Computed values

With mBEEF, we obtain for a neutral Mn vacancy (next to 4 As and 4 Mn) in Mn2FeAs in F-43m (32-atom cell, from the pure elements) (remark: doubtful: it includes the strain energy of another functional's geometry) a formation energy of 4.51 eV.
Calculations on half-Heusler TbPtSb with r²SCAN-L yield a volume per atom of 24.4 Å³ per atom.
Calculations on a substitutional calcium impurity at the tungsten site in monoclinic BaWO4 in C2/c (1 in every 4 substituted) with r²SCAN yield a net spin magnetization integrated over the cell of 4 μ_B and a maximum spin magnetic moment on a single atom of 0.890 μ_B.
Calculations on the tetragonal AgCuAl3 (110) surface in I4mm (7.9-Å-thick slab) with PBEsol+D3(BJ) (remark: doubtful: it includes the strain energy of another functional's geometry) yield a specific surface energy of 1.81 J m⁻².
Calculations on the (001) surface of CsAu2F7 in C2/c (6.3 Å film) with r²SCAN yield a conduction band minimum below the vacuum level of 5.61 eV.
Calculations on monoclinic Au3Cu2 in C2/m with optB88-vdW (remark: doubtful: it includes the strain energy of another functional's geometry) yield a ΔEf of -0.03 eV atom⁻¹.
Calculations on a neutral lanthanum vacancy defect (site 1 of 4) in tetragonal CaLa9Y2 in P4/mmm (24-atom supercell, referenced to the pure elements) with r²SCAN+SOC (remark: doubtful: it includes the strain energy of another functional's geometry) yield a formation energy of 1.31 eV.
Calculations on a substitutional silver impurity at the nickel site in rhombohedral MnNi2Al4 in R-3m (1 in every 8 substituted) with HISS yield a maximum spin magnetic moment on a single atom of 3.889 μ_B.
Calculations on orthorhombic Ru3Co2Rh3 in Pmm2 with BEEF-vdW yield a calculated E_gap of 0.00 eV.
Calculations on a thin film exposing the (010) face of Co2Pt2NiAl (film thickness ~7 Å, plane indexed on the ordered lattice, Fe replacing the outermost Al atoms) with r²SCAN yield a net magnetic moment μ of 1.12 Bohr magnetons per atom.
Calculations on a neutral zirconium vacancy defect in tetragonal Zr4AuGa in P4/mcc (supercell of 24 atoms) with r²SCAN yield an average outward displacement of the defect's nearest neighbors of -0.089 Å and a largest host-atom relaxation distance of 1.436 Å.
Calculations on Hf3Zn3N in Fd-3m with optB88-vdW (remark: doubtful: the average over energy may be far from the value at the Fermi level itself, and can even change the other way) yield a density of states N(E) averaged over approximately EF ± 0.4 eV of 0.597 states/eV per atom.
Calculations on a neutral lanthanum vacancy defect (10-fold site) in monoclinic La2Sn5 in P2/m (28-atom supercell, La-rich conditions) with MACE-MPA-0 (machine-learned potential) yield a formation energy of 3.10 eV.
With r²SCAN, we obtain for a neutral P vacancy in SrBe2P2 in I4/mmm (25-atom cell, from the pure elements) a formation energy of 3.56 eV.
With PET-MAD-S 1.6 (machine-learned potential), we obtain for monoclinic Ba2GaSnAs in P2_1/m a ΔEf of -0.94 eV atom⁻¹.
With optB86b-vdW, we obtain for triclinic TiSn3S5Se3 in P1 (remark: doubtful: the average over energy may be far from the value at the Fermi level itself, and can even change the other way) a density of states N(E) averaged over approximately EF ± 0.4 eV of 0.281 states/eV per atom.
With MEAM (force field), we obtain for V2Pt3 in I4/mmm a bulk modulus of 265 GPa.
With GGA-PBEsol, we obtain for orthorhombic ordered Cd0.75Hg0.25Te in Pmm2 a calculated widest DOS gap near the Fermi level EF of 0.247 eV and a calculated occupied-unoccupied gap of 0.247 eV. Experimentally, Cd0.75Hg0.25Te (alloy, F-43m) has an optical gap of 1.15 eV (film, electrodeposited as x = 0.72, annealed at 300 C with Hg loss, optical absorption).
Calculations on hexagonal Ti6PtGe2 in P-62m with HSE06 yield a calculated E_gap of 0.00 eV.
With r²SCAN+D4+SOC, we obtain for B3N2As in R32 a ΔEf of -0.57 eV atom⁻¹.
Calculations on the (101) surface of CoIn2 in I4/mcm (4.2 Å film) with GGA-PBEsol yield an ionisation energy of 4.20 eV.
Calculations on the orthorhombic ordered InP0.5As0.5 (110) surface in Pca2_1 (10.3-Å-thick slab) with r²SCAN+rVV10 yield an ionisation energy of 4.87 eV.
With LDA, we obtain for neutral hydrogen at an interstitial site in tetragonal ordered Ba0.5Sr0.5GaAl in P4mm (24-atom supercell, referenced to the pure elements) (remark: doubtful: it includes the strain energy of another functional's geometry) a formation energy of -0.59 eV.
Calculations on a 2D sheet of monoclinic SnPt3S8 in P2/m (N = 2 layers) with HSE06+D3 yield a calculated E_gap of 2.14 eV.
Calculations on Sn substituting for Ga (site 3 of 3) in In5Ga3Sb8 in P1 (1 in 6) with PET-MAD-S 1.6 (machine-learned potential) yield a substitutional energy of 0.49 eV.
With optB88-vdW, we obtain for a neutral iridium vacancy defect (8-fold site) in tetragonal RuIr2NiAl4 in P4mm (32-atom supercell, referenced to the pure elements) (remark: doubtful: it includes the strain energy of another functional's geometry) a formation energy of 1.85 eV.
With GGA-PBEsol, we obtain for the rhombohedral CaPd4Ga2Al (10-10) surface in R-3m (6.2-Å-thick slab) a calculated E_gap of 0.00 eV.
With r²SCAN+D3(BJ), we obtain for a sheet of CuZnBi in Cmcm (1 layer) a ΔEf of 0.10 eV atom⁻¹.
With BEEF-vdW, we obtain for a neutral Rb interstitial in RbCuF3 in P4/mbm (30-atom cell) a density of states N(E) averaged over approximately EF ± 0.4 eV of 0.315 states/eV per atom.
With r²SCAN, we obtain for a sheet of In3Ga5Se4S4 in Pm (2 layers) a calculated E_gap of 1.81 eV.
Calculations on tetragonal BaAg2Sn2 in I4/mmm with r²SCAN yield a ΔEf of -0.43 eV atom⁻¹.
With DD-r²SCANH, we obtain for a neutral Se vacancy in Ba2CdSe2F2 in P-4m2 (28-atom cell) a calculated widest DOS gap near the Fermi level EF of 2.045 eV and a calculated occupied-unoccupied gap of 2.045 eV.